Calculated properties

F-covered monoclinic HfO2(-111), 18.3 F atoms/nm², ligand transfer F* + AlCl(CH3)2 → CH3* + AlFCl(CH3), which hands CH3 to a top Hf atom (originally bonded to 5 F and 3 O; already with 1 CH3 in place of as many F), cell area 1.31 nm² by r²SCAN+rVV10 (remark: not checked against measurements; the starting surface has a lower form; the surface is metastable, as it has a lower form) → pre-reaction adsorption energy, negative for a bound state -1.52 eV, overall reaction energy for the lowest-energy surface structure found, separated reactants to separated products 0.82 eV